- Ni1 Sc1 Sn1 (Pnma): r2SCAN+rVV10 net magnetization 0.00 μ_B/atom
- O56 P16 W1 Zr7 (P-1): PBE0 (remark: the magnetic order is undecided) net magnetization 0.03 μ_B/atom
- Ga1 Os2 Th2 (C2/c): r2SCAN+rVV10 net magnetization 0.00 μ_B/atom
- SbSe (Cmce): r2SCAN+D4 net magnetization 0.00 μ_B/atom
- As32 Cd8 Ge8 In15 Pd1 (I-4): r2SCAN+rVV10 net magnetization 0.00 μ_B/atom
- Mo1 Nb3 W1 (C2/m): r2SCAN+rVV10 net magnetization 0.00 μ_B/atom
- Fe5 La3 O12 (Ia-3d): r2SCAN+U net magnetization 0.25 μ_B/atom
- Ca1 Pb1 Pd1 (Pnma): r2SCAN meta-GGA net magnetization 0.00 μ_B/atom